Within DD-r2SCAN, Cl on C's site next to interstitial H in 4H-SiC [P63mc] (on the hexagonal site of C, net spin 1 μB at charge +1 and 0 μB at charge 0, in a metastable form at charge +1) is found to have a transition level above valence band (+1/0) of 2.73 eV and a transition level below conduction band (+1/0) of 0.78 eV.
Within DFT-HSE06, an O vacancy defect (Vac(O)) in α-quartz GeO₂ (net spin 0 μB at charge +2 and 1 μB at charge +1) (remark: one charge is never the lowest (negative U)) is found to have a transition level above valence band (+2/+1) of 3.22 eV and a transition level below conduction band (+2/+1) of 2.37 eV.
an extra Ir atom in amorphous SrTiO3 (mean over cells' lowest sites) was studied in PBEsol on r2SCAN geometries (remark: not checked against measurements; a learned potential made the glass), where its transition level above valence band (+3/+1) equals 1.29 eV and its transition level above valence band (+1/-1) equals 2.31 eV.
Within DFT-HSE06, Zn on Mg's site in MgO [Fm-3m] (net spin 1 μB at charge +1 and 0 μB at charge 0) is found to have a transition level above valence band (+1/0) of 0.08 eV and a transition level below conduction band (+1/0) of 6.46 eV.
Within DD-r2SCAN, a defect pair of Lu at the Hf position and Lu at the Hf position (Lu(Hf)–Lu(Hf)) in monoclinic HfO₂ (net spin 1 μB at charge -1 and 0 μB at charge -2, in a metastable form at charge -1) (remark: one charge is never the lowest (negative U); the pair isn't bound at some charges) is found to have a transition level above valence band (-1/-2) of 1.17 eV and a transition level below conduction band (-1/-2) of 5.41 eV.
Within DD-r2SCAN, a defect pair of Ge at the Ga position and Li at the Ga position (Ge(Ga)–Li(Ga)) in wurtzite GaN (net spin 1 μB at charge 0 and 0 μB at charge -1) is found to have a transition level above valence band (0/-1) of 1.09 eV and a transition level below conduction band (0/-1) of 2.60 eV.
an extra Ge atom in amorphous Ta3N5 (mean over cells' lowest sites) was studied in PBEsol on r2SCAN geometries (remark: not checked against measurements; a learned potential made the glass; charge or spin leaves the guest in some cells; a charge between them is left out, as it didn't stay on the guest), where its transition level above valence band (+4/+2) equals 0.96 eV.
Within DD-r2SCAN, a defect pair of a substitutional B atom and a substitutional Ga atom (B(Si)–Ga(Si)) in c-Si (net spin 1 μB at charge -1 and 0 μB at charge -2) (remark: the pair isn't bound at some charges) is found to have a transition level above valence band (-1/-2) of 0.44 eV and a transition level below conduction band (-1/-2) of 0.71 eV.
Li on Ga's site next to Sn on Ga's site in beta-Ga2O3 [C2/m] (in its lowest form at each charge) was studied in HSEsol (remark: not checked against measurements), where its transition level above valence band (0/-1) equals 1.11 eV, its pressure coefficient of the transition level's height above the valence band (0/-1) equals -1 meV/GPa and its pressure coefficient of the transition level's depth below the conduction band (0/-1) equals 45 meV/GPa.
Re at the In position (Re(In)) in InAl₃As₄ [P-43m] (an ordered alloy) was studied in G0W0 from r2SCAN + r2SCAN relaxation energies (remark: spin-orbit coupling matters here, and is left out; less sure for a partly filled d or f shell; not converged with the cell's size; not checked against measurements), where its transition level above valence band (+1/0) equals 0.85 eV and its transition level above valence band (0/-1) equals 2.02 eV.
Within DFT-HSE06, Ag at the Zr position (Ag(Zr)) in monoclinic ZrO₂ (net spin 1 μB at charge -2 and 0 μB at charge -3) is found to have a transition level above valence band (-2/-3) of 2.78 eV and a transition level below conduction band (-2/-3) of 2.51 eV.
A defect pair of a substitutional N atom and a substitutional Sn atom (N(C)–Sn(C)) in diamond (C) (in its lowest form at each charge) was studied in DFT-HSE06, where its transition level above valence band (+1/0) equals 3.56 eV, its pressure coefficient of the transition level's height above the valence band (+1/0) equals 11 meV/GPa and its pressure coefficient of the transition level's depth below the conduction band (+1/0) equals -5 meV/GPa.
Within DD-RSH-CAM, Ba at the Ga position (Ba(Ga)) in luzonite Ga₃AlAs₄ [P-43m] (an ordered alloy) (remark: this method missed its lab check) is found to have a transition level above valence band (+1/0) of 0.28 eV, a transition level below conduction band (+1/0) of 1.61 eV, a transition level above valence band (0/-1) of 0.74 eV and a transition level below conduction band (0/-1) of 1.15 eV.
Within DD-PBE0 on r2SCAN geometries, an added Ta atom in a-SiN:H (H content 20 at.%) (mean over cells' lowest sites) (remark: not checked against measurements; the glass is a bond-switching model) is found to have a transition level above valence band (+2/+1) of 1.80 eV and a transition level above valence band (+1/0) of 3.30 eV.
Pt in an interstitial position (Ptᵢ) in InAlP₂ [P-4m2] was studied in DFT-HSE06 (remark: a lower state may be missing; spin-orbit coupling matters here, and is left out; less sure for a partly filled d or f shell; this method missed its lab check), where its transition level above valence band (+1/0) equals 0.47 eV and its transition level below conduction band (+1/0) equals 1.79 eV.
A defect pair of Si at the As position and a Ga vacancy defect (Si(As)–Vac(Ga)) in zinc-blende GaAs (net spin 1 μB at charge -1 and 0 μB at charge -2) was studied in DFT-HSE06 (remark: one charge is never the lowest (negative U)), where its transition level above valence band (-1/-2) equals 0.43 eV and its transition level below conduction band (-1/-2) equals 0.92 eV.
interstitial Ti in amorphous HfO₂ (mean over cells' lowest sites) was studied in DD-PBE0 on r2SCAN geometries (remark: not checked against measurements; a learned potential made the glass; an electronic state is unsure; charge or spin leaves the guest in some cells), where its transition level above valence band (+2/+1) equals 4.24 eV and its transition level above valence band (+1/0) equals 4.83 eV.
Hf on Al's site next to interstitial H in wurtzite AlN [P63mc] (in its lowest form at each charge) was studied in DD-r2SCAN (remark: not checked against measurements), where its transition level above valence band (0/-1) equals 5.97 eV, its pressure coefficient of the transition level's height above the valence band (0/-1) equals 14 meV/GPa and its pressure coefficient of the transition level's depth below the conduction band (0/-1) equals 30 meV/GPa.
Mn on Ti's site in Pb2ZrTiO6 [R3m] was studied in r2SCAN with HSE06 band edges (remark: a charge may not be stable; less sure for a partly filled d or f shell; a lower state may be missing; the host's gap is unsure; this method missed its lab check), where its transition level above valence band (+3/0) equals 0.03 eV and its transition level below conduction band (+3/0) equals 3.85 eV.
In at the Zn position (In(Zn)) in Zn₄SeS₃ [P-43m] (an ordered alloy) was studied in DD-RSH-CAM (remark: this method missed its lab check), where its transition level above valence band (+1/-1) equals 3.29 eV and its transition level below conduction band (+1/-1) equals 0.42 eV.
Cr on Cd's site in zinc-blende CdTe [F-43m] (net spin 4 μB at charge 0 and 5 μB at charge -1) was studied in DFT-r2SCAN (remark: this method missed its lab check), where its transition level above valence band (0/-1) equals 1.07 eV and its transition level below conduction band (0/-1) equals 0.10 eV. Measurements on CdTe (F-43m) find a defect level above the valence band of 1.3 eV (for Cr, single acceptor (0/-)).
Within DFT-HSE06, Li at the Si position (Li(Si)) in zircon-type ZrSiO₄ (remark: not converged with the cell's size; the carriers may be the host's own; a charge may not be stable; the host's gap may be too narrow) is found to have a transition level above valence band (+3/+2) of 0.42 eV and a transition level below conduction band (+3/+2) of 6.04 eV.
an interstitial Ta in OSG (SiCOH) (a quarter of bridging linkages CH₂) (mean over cells' lowest sites) was studied in DD-PBE0 on r2SCAN geometries (remark: not checked against measurements; the glass is a bond-switching model), where its transition level above valence band (+3/+2) equals 1.79 eV, its transition level above valence band (+2/+1) equals 3.05 eV and its transition level above valence band (+1/0) equals 4.41 eV.
In at the Zn position (In(Zn)) in MgZn₃Se₄ [P-43m] (an ordered alloy) was studied in DD-RSH-CAM (remark: a lower state may be missing; this method missed its lab check), where its transition level above valence band (+1/-1) equals 3.21 eV and its transition level below conduction band (+1/-1) equals 0.17 eV.
Within HSE06 on r2SCAN geometries, amorphous SiO₂ with one OH group to six Si, containing one interstitial Rh atom (mean over cells' lowest sites) (remark: not checked against measurements; the glass is a bond-switching model; inside a band) is found to have a transition level above valence band (+3/+2) of -0.51 eV.
Within DFT-r2SCAN, a defect pair of Al at the Si position and H in an interstitial position (Al(Si)–Hᵢ) in quartz (SiO₂) [P3₂21] (net spin 1 μB at charge -1 and 0 μB at charge -2) (remark: one charge is never the lowest (negative U); the pair isn't bound at some charges; this method missed its lab check) is found to have a transition level above valence band (-1/-2) of 4.98 eV and a transition level below conduction band (-1/-2) of 1.62 eV.
Zn at the Hf position (Zn(Hf)) in hafnon (HfSiO₄) (net spin 1 μB at charge +1 and 0 μB at charge 0) was studied in DFT-r2SCAN (remark: the same atoms are lower as another defect; the spin is unsure; one charge would lose its carrier to a band; this method missed its lab check), where its transition level above valence band (+1/0) equals -0.10 eV and its transition level below conduction band (+1/0) equals 6.10 eV.
Pt in an interstitial position (Ptᵢ) in rutile MgF₂ [P4₂/mnm] was studied in G0W0 from r2SCAN + r2SCAN relaxation energies (remark: a lower state may be missing; spin-orbit coupling matters here, and is left out; less sure for a partly filled d or f shell; an unsure finite-size correction; the host's gap may be too narrow; not converged with the cell's size; not checked against measurements), where its transition level above valence band (+3/+2) equals 3.60 eV and its transition level above valence band (+2/+1) equals 5.29 eV.
Within r2SCAN+rVV10 on r2SCAN geometries, an extra Au atom in amorphous HfSiO4 (mean over cells' lowest sites) (remark: not checked against measurements; a learned potential made the glass) is found to have a transition level above valence band (+3/+2) of 0.25 eV, a transition level above valence band (+2/+1) of 0.39 eV and a transition level above valence band (+1/-1) of 2.60 eV.
Within DFT-r2SCAN, a defect pair of Ge at the Y position and interstitial O (Ge(Y)–Oᵢ) in bixbyite Y₂O₃ (in its lowest form at each charge) (remark: not checked against measurements) is found to have a transition level above valence band (+2/+1) of 0.02 eV, a pressure coefficient of the transition level's height above the valence band (+2/+1) of -14 meV/GPa and a pressure coefficient of the transition level's depth below the conduction band (+2/+1) of 41 meV/GPa.
interstitial Au in amorphous SiO₂ (mean over cells' lowest sites) was studied in DD-PBE0 on r2SCAN geometries (remark: not checked against measurements; a learned potential made the glass), where its transition level above valence band (+2/+1) equals 1.73 eV, its transition level above valence band (+1/0) equals 5.94 eV and its transition level above valence band (0/-1) equals 7.43 eV.
A defect pair of Hf at the La position and Hf at the La position (Hf(La)–Hf(La)) in hexagonal La₂O₃ (in its lowest form at each charge) was studied in HSEsol (remark: its two charges lie on unlike sites or axes; not checked against measurements), where its transition level above valence band (+2/0) equals 4.58 eV.